Simulation summary

## a-Ir80P20, melt-quenched
GGA-PBEsol results
remark: a learned potential made the glass
typical distance from P to the nearest P: 3.21 Å
typical distance from P to the nearest Ir: 2.27 Å
typical distance from Ir to the nearest Ir: 2.61 Å

## NiSi2 (Fm-3m), random distribution of P on the Si sublattice, 2.9 per 100 lattice sites, or 4% of the Si sites
GGA-PBEsol results
typical distance from P to the nearest P: 3.62 Å
typical distance from P to the nearest Ni: 2.32 Å
typical distance from P to the nearest Si: 2.70 Å
typical distance from Ni to the nearest Ni: 3.79 Å
typical distance from Ni to the nearest Si: 2.33 Å
typical distance from Si to the nearest Si: 2.68 Å